Calculated properties

Hg2ZnPbS4 (I-42m)
functional: r2SCAN0
remark: doubtful: it includes the strain energy of another functional's geometry
ΔE_mix vs. I-42m PbHg3S4 and I-42m PbZn3S4: -12.48 meV per atom

HgZn2PbS4 (I-42m)
functional: r2SCAN0
remark: doubtful: it includes the strain energy of another functional's geometry
ΔE_mix vs. I-42m PbHg3S4 and I-42m PbZn3S4: 8.287 meV per atom